[r²SCAN] amorphous 1:3:2 indium-gallium-zinc oxide, O atom (bonded to 2 Ga and 1 Zn at 1.80 to 2.10 Å), pristine, quenched model 4 (remark: such values missed their lab check; a learned potential made the glass): ¹⁷O quadrupole coupling C_Q (eQV_zz/h) = 5.57 MHz, EFG asymmetry parameter η = 0.80
[LAK on r2SCAN geometries] amorphous InGaZnO4 (cooled at 3 K/ps), O atom (bonded to 1 In, 1 Ga and 2 Zn; 3.49 Å from the defect) at interstitial H (charge -1; as a hydroxyl; nearest metals Ga at 2.4 Å, In at 2.5 Å, In at 2.8 Å, In at 3.2 Å and Zn at 3.3 Å) (remark: such values missed their lab check; a learned potential made the glass; it may ionize in a larger cell; metals trap two of the electrons, and in HSE06 such forms are almost never as stable as charge +1; includes a lasting rearrangement of the glass; the sign means little, as η is near 1): ¹⁷O quadrupole coupling C_Q (eQV_zz/h) = -2.80 MHz
[r²SCAN] a-Ga-Zn-O (cation ratio Ga:Zn = 1:5), O atom (bonded to 4 Zn; 3.15 Å from the defect) at an O vacancy (charge +2; the missing O was bonded to 1 Ga and 2 Zn; nearest metals Zn at 2.0 Å, Ga at 2.0 Å, Zn at 2.5 Å, Zn at 3.2 Å and Ga at 3.2 Å) (remark: such values missed their lab check; a learned potential made the glass; the sign means little, as η is near 1): ¹⁷O quadrupole coupling C_Q (eQV_zz/h) = 1.22 MHz, EFG asymmetry parameter η = 0.90
[LAK on r2SCAN geometries] a-In-Ga-O (cation ratio In:Ga = 3:1), O atom (bonded to 2 In and 1 Ga; to 3 In and 1 Ga without the defect; 3.80 Å from the defect) at an O vacancy holding one H (charge -1; as H on metal; the missing O was bonded to 3 In and 1 Ga; nearest metals In at 2.1 Å, Ga at 2.2 Å, In at 2.5 Å, In at 2.7 Å and In at 3.7 Å) (remark: such values missed their lab check; a learned potential made the glass; it may ionize in a larger cell; metals trap two of the electrons, and in HSE06 such forms are almost never as stable as charge +1): ¹⁷O quadrupole coupling C_Q (eQV_zz/h) = -3.80 MHz
[r²SCAN] a-In-Ga-O (cation ratio In:Ga = 1:1), O atom (bonded to 2 In and 1 Ga; 3.00 Å from the defect) at interstitial H (charge -1; as a hydroxyl; nearest metals Ga at 2.5 Å, Ga at 2.5 Å, Ga at 2.5 Å, In at 2.5 Å and Ga at 3.1 Å) (remark: such values missed their lab check; a learned potential made the glass; metals trap two of the electrons, and in HSE06 such forms are almost never as stable as charge +1; includes a lasting rearrangement of the glass): ¹⁷O quadrupole coupling C_Q (eQV_zz/h) = 4.41 MHz, EFG asymmetry parameter η = 0.54
[LAK on r2SCAN geometries] a-Ga-Zn-O (cation ratio Ga:Zn = 1:1), O atom (neighbours Ga at 1.81 Å (which has 4 O), Zn at 1.86 Å (3 O), Zn at 1.96 Å (4 O); 2.75 Å from the defect) at an O vacancy holding one H (charge +1; as H on metal; the missing O was bonded to 2 Ga and 2 Zn; nearest metals Ga at 1.8 Å, Zn at 2.0 Å, Ga at 2.5 Å, Zn at 2.7 Å and Zn at 2.9 Å) (remark: such values missed their lab check; a learned potential made the glass): ¹⁷O quadrupole coupling C_Q (eQV_zz/h) = 4.98 MHz, EFG asymmetry parameter η = 0.56
[r²SCAN] amorphous 4:1:1 indium-gallium-zinc oxide, O atom (bonded to 3 In and 1 Ga; 3.18 Å from the defect) at interstitial H (charge -1; as H on metal; nearest metals In at 1.9 Å, In at 2.1 Å, In at 2.9 Å, In at 3.0 Å and Zn at 3.4 Å) (remark: such values missed their lab check; a learned potential made the glass; usually not the lowest form at this charge): ¹⁷O quadrupole coupling C_Q (eQV_zz/h) = 1.62 MHz, EFG asymmetry parameter η = 0.69
[LAK on r2SCAN geometries] amorphous In-Ga-Zn oxide (In:Ga:Zn = 1:1:4), O atom (bonded to 1 In and 3 Zn; 2.78 Å from the defect) at an O vacancy holding two H (charge 0; as two H on metals; the missing O was bonded to 4 Zn; nearest metals Zn at 1.9 Å, Zn at 2.0 Å, Zn at 2.1 Å, Zn at 2.1 Å and Zn at 3.7 Å) (remark: such values missed their lab check; a learned potential made the glass; includes a lasting rearrangement of the glass): ¹⁷O quadrupole coupling C_Q (eQV_zz/h) = -2.41 MHz